Formula, Space group, Method, Remark, Alloy formation enthalpy from the Cm parent compounds MgCdSe2 and MgHgSe2 [meV atom⁻¹]
Mg2CdHgSe4, Cm, sX-LDA, doubtful: it includes the strain energy of another functional's geometry, 0.230